DFT results

* bare Ru(0001), surface Ru atom (bonded to 9 Ru, and to Cl and Sn of the adsorbate; level with the adsorbate-free surface's top heavy atom) beside reacted SnCl4 (split into Sn (on Ru) and 4 × Cl (on Ru)), coverage 0.99 per nm²: r²SCAN+rVV10 (remark: other products may be lower) shortest Ru–Ru bond length 2.60 Å, maximum Ru–Ru bond length 2.75 Å, bond length between surface Ru and adsorbate Cl 2.50 Å, bond length between surface Ru and adsorbate Sn 3.14 Å